Computed values

| Crystal | Symmetry | Theory | Result |
|---|---|---|---|
| Y-Co-Cu compound YCo$_{2}$Cu$_{3}$ | Cmmm, No. 65 | DFT-PBEsol | density 8.05 g/cm3; decomposition energy (negative if stable) 60 meV per atom; electronic DOS g(E$_{F}$) 0.65 per eV per atom |
| FeMoO3 | P-31c | r²SCAN+U | E$_{form}$ -1.73 eV/atom |